Compound & Symmetry & Case & Theory & Result \\
\hline
Mg$_6$MnO$_8$ & No. 225 & - & PBEsol & maximum local spin moment 2.777 μB \\
Cu$_3$Ni$_3$In$_2$Sb$_2$ & No. 25 & on the lattice of Pd3Ni3In2Sb2 & PBE & calculated bandgap energy 0.00 eV \\